Computed values

monoclinic FeCo11Ni3Cu3 (Cm, monoclinic), closely spaced dopants / PBEsol / density of electronic states g(E) within roughly 0.4 eV on either side of the Fermi level: 0.980 states/eV per atom / degree of spin polarisation around EF: -50.96 % / total magnetic moment per cell: 43.67 Bohr magnetons / largest atomic spin magnetic moment: 2.423 Bohr magnetons / energy of the pair relative to the two isolated defects: 0.107 eV
orthorhombic Rb2CdFCl3 (Immm, orthorhombic) / LDA / calculated direct band gap: 3.361 eV
cubic Ba3MgO (Pm-3m, cubic), substitutional Sn on the Mg site (Sn_Mg), sublattice concentration 1/8 / vdW-DF3-opt1 (remark: doubtful: it includes the strain energy of another functional's geometry) / substitution energy: -1.9 eV
rhombohedral BaNi2Si (R-3m, rhombohedral) / r2SCAN / density of electronic states g(E) within roughly 0.2 eV on either side of the Fermi level: 0.686 states/eV per atom / mean Fermi velocity ⟨vF⟩: 4.292 10⁵ m/s
C14 Be2Re, (10-10) facet, film 7.5 angstroms in thickness / PBEsol / density of electronic states g(E) within roughly 0.2 eV on either side of the Fermi level: 0.510 states/eV per atom
trigonal Mn2Ga2Si (P-3m1, trigonal) / HSE06 (remark: doubtful: it includes the strain energy of another functional's geometry) / E_f: 0.1 eV/atom
VAl2B2O7 (R32), W substituting for V, 1 in 4 / MN15 / calculated HOMO-LUMO energy gap ΔEHL: 3.009 eV / total magnetic moment per cell: 11 Bohr magnetons / largest atomic spin magnetic moment: 2.617 Bohr magnetons
monoclinic SiGe5C4 (Cm, monoclinic) / MS2 / density of electronic states g(E) within roughly 0.4 eV on either side of the Fermi level: 0.086 states/eV per atom
tetragonal Cs3RbTe2 (P-4m2, tetragonal), substitutional Sb on the Te site (Sb_Te), sublattice concentration 1/8 / r2SCAN / total magnetic moment per cell: 1 Bohr magnetons
rhombohedral KLi2As (R-3m, rhombohedral), (11-20) facet, film 11.0 angstroms in thickness / PBEsol / CBM depth below vacuum: 3.3 eV
rhombohedral Sr2AuAl (R3m, rhombohedral), (11-20) facet, film 6.7 angstroms in thickness / r2SCAN / WF: 3.0 eV
rhombohedral Cs3K3As2 (R-3m, rhombohedral) / SevenNet-l3i5 (machine-learned potential) / elastic stiffness constant C11: 22.87 GPa / elastic stiffness constant C12: 23.83 GPa / elastic stiffness constant C13: 14.66 GPa / elastic stiffness constant C33: 43.70 GPa / elastic stiffness constant C44: 7.47 GPa / max. Γ phonon freq. (computed cell): 213.6 1/cm
rhombohedral Au2Ag2In (R3m, rhombohedral), neutral Au on the Ag site (Au_Ag) (next to 9 Ag and 3 Au), 35-atom supercell / r2SCAN / average outward movement of the atoms coordinating the defect site: 0.001 Å / maximum change in position of a host atom: 0.022 Å
La4CuZn (P4/mmm), neutral Cu-on-Zn antisite, 24-atom cell / r2SCAN / average outward movement of the atoms coordinating the defect site: -0.057 Å / maximum change in position of a host atom: 0.081 Å
monoclinic Pd2Zn3Al2 (C2/m, monoclinic) / TASK / density of electronic states g(E) within roughly 0.2 eV on either side of the Fermi level: 0.166 states/eV per atom
Cd3S2Te (Fdd2), (010) surface, 12.8 Å film / r2SCAN / CBM depth below vacuum: 4.2 eV